DFT results

Calculations on TiTa5Ir2 (space group P-4m2, tetragonal) with r2SCAN yield a principal EFG component V_zz at the Ir site of 3.75 ×10²¹ V/m² and a η of the EFG at Ir of 0.83.
With r²SCAN+rVV10, we obtain for Na6AuBr8 (space group I4/mmm) a principal EFG component V_zz at the Au site of -3.31 ×10²¹ V/m², a η of the EFG at Au of 0.00, a size of the Au NMR quadrupolar coupling C_Q of 43.8 MHz and a highest nuclear quadrupole resonance frequency of gold of 21.9 MHz.
Calculations on Ba3Ru2IrO9 (space group R-3m, rhombohedral) with r2SCAN yield a principal EFG component V_zz at the Ir site of 20.4 ×10²¹ V/m² and a η of the EFG at Ir of 0.00.
Calculations on CuAgAu (space group C2/m, monoclinic) with r2SCAN yield a principal EFG component V_zz at the Au site of 6.80 ×10²¹ V/m², a η of the EFG at Au of 0.77, a size of the Au NMR quadrupolar coupling C_Q of 90.0 MHz and a highest nuclear quadrupole resonance frequency of gold of 49.2 MHz.
Calculations on IrGa (space group P2_13, cubic) with r2SCAN yield a principal EFG component V_zz at the Ir site of 14.6 ×10²¹ V/m², a η of the EFG at Ir of 0.00, a size of the Ir NMR quadrupolar coupling C_Q of 288 MHz and a highest nuclear quadrupole resonance frequency of iridium of 144 MHz.
With r2SCAN, we obtain for Na5AuO2Se (space group P4/mmm) a principal EFG component V_zz at the Au site of -53.7 ×10²¹ V/m², a η of the EFG at Au of 0.00, a size of the Au NMR quadrupolar coupling C_Q of 710 MHz and a highest nuclear quadrupole resonance frequency of gold of 355 MHz.
With r2SCAN, we obtain for Ti2NbPt (space group Ama2, orthorhombic) a principal EFG component V_zz at the Pt site of -2.91 ×10²¹ V/m² and a η of the EFG at Pt of 0.23.
Calculations on Ba2AuGe (space group P2_1/m, monoclinic) with r2SCAN yield a principal EFG component V_zz at the Au site of 41.3 ×10²¹ V/m², a η of the EFG at Au of 0.83, a size of the Au NMR quadrupolar coupling C_Q of 547 MHz and a highest nuclear quadrupole resonance frequency of gold of 303 MHz.
With r2SCAN, we obtain for HgZn(SeCN)4 (space group I-4, tetragonal) a principal EFG component V_zz at the C site of -3.83 ×10²¹ V/m².
With r²SCAN+rVV10, we obtain for BaAu2Bi2 (space group I4/mmm, tetragonal) a principal EFG component V_zz at the Au site of -24.5 ×10²¹ V/m² and a η of the EFG at Au of 0.00.
Calculations on Y2PdAu3Ge4 (space group P-4m2) with r2SCAN yield a principal EFG component V_zz at the Pd site of -0.90 ×10²¹ V/m², a size of the Pd NMR quadrupolar coupling C_Q of 14.3 MHz and a highest nuclear quadrupole resonance frequency of palladium of 4.29 MHz.
With r2SCAN, we obtain for BaSr2CaPt (space group P4/mmm) a principal EFG component V_zz at the Pt site of -1.50 ×10²¹ V/m² and a η of the EFG at Pt of 0.00.